First-principles data

Crystal, Symmetry, System, Theory, Remark, Result, experiment
KLi2AcBi2, P-3m1, "(11-20) surface, 9.8 Å film", r²SCAN, -, IP 3.5 eV, -
Zn2BaSb2(010) surface, Pnma, film 6.7 angstroms in thickness, LDA, -, IP 3.9 eV, -
WSnS4, Pmmn, "sheet, 2 layers", vdW-DF3-opt1, -, electronic density of states near the Fermi level (within about 0.2 eV) 0.340 states/eV per atom, -
W4Nb2C3N3, P3m1, "Ta_Nb defect (next to 6 C), doped with 25% tantalum", r²SCAN, -, cell length a 2.929 Å; lattice constant c 17.18 Å; average bond length at the dopant site (6 nearest neighbors) 2.288 Å; volume change per atom -0.054 %, -
NiNbAs, -, "(100) thin film, thickness ≈ 9 Å, Sb substituted for the outermost As", MS1, -, calculated bandgap 0.0 eV, -
GaIn3PSb3(010) surface, Cm, film 8.8 angstroms in thickness, GAM, doubtful: it includes the strain energy of another functional's geometry, surface energy σ 0.3 J/m², -
Rh5Nb, -, "(100) thin film, thickness ≈ 8 Å, Hf substituted for the outermost Nb", rMS-RPBEl, -, electron work function 4.4 eV, -
LiTl2FeF6, Fm-3m, "neutral F interstitial, 30-atom cell", r²SCAN, doubtful: the cell isn't fully relaxed, total spin magnetic moment of the cell 16 μB; highest spin magnetic moment among all atomic sites 4.150 μB, -
Ta8Ca8SO27, Pmm2, -, sX-LDA, -, calculated largest eigenvalue gap in the neighborhood of the Fermi level 2.684 eV; calculated HOMO-LUMO energy gap ΔE_HL 2.684 eV, -
ZnRh2Ge(110) surface, Fm-3m, film 8.4 angstroms in thickness, optB88-vdW, -, electronic density of states near the Fermi level (within about 0.2 eV) 0.511 states/eV per atom, -
Ga2AlN2P, Imm2, -, PBEsol, -, lowest optical phonon frequency at Γ (imaginary shown as negative) 148.9 cm⁻¹, -
HfAgZn14, Amm2, "neutral Ag-on-Zn antisite (next to 12 Zn), 32-atom cell, from the pure elements", optB88-vdW, doubtful: it includes the strain energy of another functional's geometry, formation enthalpy 0.0 eV, -
HfCu2S3(010) surface, P2_1/m, film 9.1 angstroms in thickness, PBEsol, -, electron affinity (EA) 4.9 eV, -
GaNiV(11-20) surface, P-6m2, film 10.1 angstroms in thickness, MS-PBEl, -, electron work function 4.6 eV, -
Ni4RhSc, F-43m, "neutral V_Rh defect, supercell of 24 atoms", LDA, -, electronic density of states near the Fermi level (within about 0.4 eV) 1.496 states/eV per atom; total spin magnetic moment of the cell 0.002 μB; highest spin magnetic moment among all atomic sites 0.001 μB, -
mercury sulfide (HgS), Pmmn, "(100)-oriented surface, film 8.4 angstroms in thickness", SCAN+rVV10, -, IP 6.0 eV, HgS (phase not stated): ionisation energy 5.9 eV (photoelectric threshold)